Computed values

Compound; Symmetry; System; Method; Remark; Result; experiment
ScOCl; Pmmn; -; M06-2X; -; calculated band gap 8.90 eV; -
LaTiTaO6; P-31c; -; r2SCAN+D3(BJ)-ATM; without LO-TO splitting; ω_max(Γ) 760 cm-1; -
LiO; P-62m; [1-100] axis strained by +3%, remaining dimensions unchanged; r2SCAN; -; "mean nearest-neighbor separation 1.775 Å; smallest first-neighbour distance of lithium 1.990 Å; maximum first-shell bond length around lithium 2.136 Å"; -
NbMnCoGa; F-43m; -; SG4; -; DOS within ~0.4 eV of EF 0.581 states/eV per atom; -
TaPtSe3Te; Cm; -3.6% equibiaxial strain in (100); SCAN+rVV10; -; calculated band gap 0.00 eV; -
W5MoN6; P3m1; -; PBEsol; -; enthalpy of formation -0.23 eV atom⁻¹; -
SnSiP2; I-42d; -; PBEsol; -; lowest zone-centre optic mode frequency (negative when imaginary) 56.32 cm-1; -
CaRhSi5; P4/mmm; -; r2SCAN; -; calculated band gap 0.00 eV; -
SnGeCO6; P312; -; LAK; -; volume 9.2 Å³/atom; -
ScTiMn4; F-43m; -; r2SCAN; doubtful; enthalpy of formation 0.02 eV atom⁻¹; -
Ru2Al3; I4/mmm; uniaxial strain ε = -1% along [100]; r2SCAN; -; volume 13.5 Å³/atom; -
SrTiO3; R-3; -; r2SCAN; -; "mean clamped-ion dielectric constant 4.293; orientationally averaged refractive index in the long-wavelength limit 2.072; Δn (ne − no) -0.201"; "SrTiO3 (Pm-3m): refractive index 2.2907 (at 1400 nm); SrTiO3 (perovskite, Pm-3m): electronic permittivity 5.2; SrTiO3 (phase not stated): size of the birefringence 0.001 (single crystal, 99% 18O-substituted, ferroelectric, approximate low-temperature maximum, zero field, rotating analyzer)"
Ca2GaSn; P4/mmm; -; r2SCAN; -; "D_calc 4.199 g/cm³; mean nearest-neighbor separation 3.256 Å; unit-cell parameter a 5.270 Å; lattice constant c 3.824 Å; Ga-site bond length averaged over the 8 nearest neighbours 3.256 Å"; -
Sc2YN3; P21/m; -; HSE06; -; "calculated Eg (direct) 0.984 eV; hole effective mass (harmonic mean over directions) 0.356 m_0"; -
CoNiAl2; Pmc21; -; r2SCAN; -; volume 11.8 Å³/atom; -
InAlN2; P3m1; -; PBEsol; -; volume 12.9 Å³/atom; -